the (1 1 0) CrTa2B2 surface [#127] (non-spin-polarized) was studied in r2SCAN, where its γ_surf equals 4.0 J/m2.

LaCu7O12 [Im-3] was studied in r²SCAN+U, where its incompressibility equals 198 GPa.